Simulation summary

B2GP-PLYP-D3(BJ)//ωB97X-D3(BJ) gives the gas-phase dissociative ionization e⁻ + Nb(O)HEt2 → Nb(O)HEt + C2H5⁺ + 2 e⁻ (remark: not checked against measurements) a thermochemical reaction threshold ΔE(0 K) of 10.95 eV. PBE0-D3(BJ)//ωB97X-D3(BJ) predicts that the gas-phase dissociative electron attachment e⁻ + MgCp(NHtBu) → Mg(NHtBu)⁻ + Cp (remark: not checked against measurements) has a thermochemical reaction threshold ΔE(0 K) of 2.42 eV. CCSD(T)//ωB97X-D3(BJ) gives the gas-phase dissociative electron attachment e⁻ + ScCl2(OtBu) → ScCl2 + OtBu⁻ (remark: not checked against measurements) a thermochemical reaction threshold ΔE(0 K) of 3.80 eV. PBE0-D3(BJ)//ωB97X-D3(BJ) gives the gas-phase dissociative ionization e⁻ + MoCl5(SMe) → MoCl5 + SMe⁺ (rearranged) + 2 e⁻ (remark: not checked against measurements) a thermochemical reaction threshold ΔE(0 K) of 8.85 eV. CCSD(T)//ωB97X-D3(BJ) predicts that the gas-phase ion-pair formation e⁻ + AsCl2(NHtBu) → AsCl(NHtBu)⁺ + Cl⁻ + e⁻ (remark: not checked against measurements) has a thermochemical reaction threshold ΔE(0 K) of 6.50 eV. PBE0-D3(BJ)//ωB97X-D3(BJ) gives the gas-phase dissociative electron attachment e⁻ + CrO2Et2 → CrO2Et + C2H5⁻ (remark: not checked against measurements; the double hybrid and the other functionals disagree) a thermochemical reaction threshold ΔE(0 K) of 2.15 eV. ωB97M-V//ωB97X-D3(BJ) gives the gas-phase dissociative electron attachment e⁻ + Cr(CO)4(NMe3) → Cr(CO)3(NMe3)⁻ + CO (remark: not checked against measurements; the double hybrid and the other functionals disagree) a thermochemical reaction threshold ΔE(0 K) of 0.97 eV. PBE0-D3(BJ)//ωB97X-D3(BJ) gives the gas-phase ion-pair formation e⁻ + Y(OEt)3 → Y(OEt)2⁺ + OEt⁻ + e⁻ (remark: not checked against measurements) a thermochemical reaction threshold ΔE(0 K) of 8.38 eV. PBE0-D3(BJ)//ωB97X-D3(BJ) gives the gas-phase dissociative ionization e⁻ + VH(OEt)3 → VH(OEt)2⁺ + OEt + 2 e⁻ (remark: not checked against measurements; a structure keeps a stray imaginary mode) a thermochemical reaction threshold ΔE(0 K) of 10.48 eV. ωB97M-V//ωB97X-D3(BJ) gives the gas-phase dissociative electron attachment e⁻ + SeMe(NiPr2) → SeMe + NiPr2⁻ (remark: not checked against measurements) a thermochemical reaction threshold ΔE(0 K) of 1.20 eV. r2SCAN-D4//ωB97X-D3(BJ) gives the gas-phase dissociative ionization e⁻ + WO2(OtBu)2 → WO2(OtBu)⁺ + OtBu + 2 e⁻ (remark: not checked against measurements) a thermochemical reaction threshold ΔE(0 K) of 13.09 eV. PBE0-D3(BJ)//ωB97X-D3(BJ) predicts that the gas-phase dissociative ionization e⁻ + Ti(OMe)4(NHMe2) → Ti(OMe)4⁺ + HNMe2 + 2 e⁻ (remark: not checked against measurements) has a thermochemical reaction threshold ΔE(0 K) of 9.23 eV. r2SCAN-D4//ωB97X-D3(BJ) gives electron ionization of gaseous Mn(SiH3)(CO)4 with neutral loss of Mn(SiH3)(CO)3 to leave CO⁺ and 2 free electrons (remark: not checked against measurements; the double hybrid and the other functionals disagree; a ground state's spin is unsure) a thermochemical reaction threshold ΔE(0 K) of 15.83 eV. B2GP-PLYP-D3(BJ)//ωB97X-D3(BJ) predicts that the gas-phase dissociative ionization e⁻ + W(CO)4(NMe3) → W(CO)4 + NMe3⁺ + 2 e⁻ (remark: not checked against measurements) has a thermochemical reaction threshold ΔE(0 K) of 9.66 eV.